Computed values

| formula | symmetry | method | volume [Å³/atom] |
|---|---|---|---|
| La2B4O9 | P-1 | r²SCAN | 10.3 |
| Ge<sub>4</sub>Ni<sub>15</sub>Ta | P4/mmm, #123 | r²SCAN | 11.2 |
| INiO<sub>6</sub>Sr | C2, #5 | r²SCAN | 13.4 |
| Ag<sub>2</sub>Al<sub>3</sub>HfIrZr<sub>2</sub> | Amm2, #38 | r²SCAN | 18.1 |
| Ba<sub>3</sub>Ge<sub>4</sub>Pd<sub>2</sub> | C2/m, #12 | r²SCAN | 27.2 |
| Cl<sub>6</sub>Cu<sub>2</sub>MnNa | C2/c, #15 | r²SCAN+U | 22.2 |
| AsCl<sub>3</sub>Sr<sub>3</sub> | Pm-3m, #221 | r²SCAN+rVV10 | 31.7 |
| Ba<sub>6</sub>Ge<sub>2</sub>NO | Fm-3m, #225 | r²SCAN+rVV10 | 31.2 |